crystal	symmetry	system	theory	electron affinity χ [eV]
Sn2S3Te	-	two-dimensional crystal	HSE06	5.14
lanthanum cobalt oxide (LaCoO3)	Pnma	(100) face, film 5.3 angstroms in thickness	HSE06	3.52
In2Te	P-3m1	(0001) surface, 5.5 Å film	HSE06	3.26
Ca2Cu2PAs	P-6m2	(11-20) face, film 6.1 angstroms in thickness	GGA-PBEsol	3.79
MgPSe3	-	Se-site Te in a sheet, 1 in every 24 substituted	rev-vdW-DF2	3.99
Ti2Fe3Sb2	R3m	(11-20) face, film 10.4 angstroms in thickness	r²SCAN	4.04
CdPSe2S	-	two-dimensional crystal	HSE06	3.81
InGa4As5	Cm	(010) face, film 8.1 angstroms in thickness	r2SCAN+D3(BJ)	3.86
NaCl-type strontium sulphide	-	(001) face, film 14.9 angstroms in thickness	r²SCAN	1.83
cadmium orthostannate (Cd2SnO4)	C2/m	(100) face, film 10.0 angstroms in thickness	LDA	6.08
Ga4AlPSb4	Imm2	(100) face, film 4.2 angstroms in thickness	HSE06	3.94
NaGaAs	C2/m	(001) face, film 7.1 angstroms in thickness	rVV10	2.92